Simulation summary

At the PBE0-1/3 level, antiperovskite Ba3SnO (Pm-3m) (remark: doubtful: the k-mesh, or the interpolation on it, may be too coarse) shows a theoretical electronic band gap of 0.7 eV.
According to r²SCANh, Bi2Pb2O7 (Fd-3m) has a theoretical electronic band gap of 2.9 eV.
At the BLYP level, La4PdAg3 (Pmm2) (+1.5% biaxial strain in the (001) plane) shows a theoretical electronic band gap of 0.0 eV.
According to N12-SX, monoclinic Na2YLaTe4 (#10) has a theoretical electronic band gap of 1.9 eV.
At the r²SCAN+rVV10 level, V4Pd (Fmmm) (at 12 GPa) shows a theoretical electronic band gap of 0.0 eV.
According to vdW-DF-C09, monoclinic Hg3Zn3Se4Te2 (#8) (+0.8% isotropic strain within the (100) plane) has a theoretical electronic band gap of 0.0 eV.
At the HSE06 level, monoclinic BaCa3O12 (#5) shows a theoretical electronic band gap of 4.6 eV.
At the HSE06 level, orthorhombic FeSnPb (#46) (lattice parameters set to RuSnPb values) shows a theoretical electronic band gap of 0.0 eV.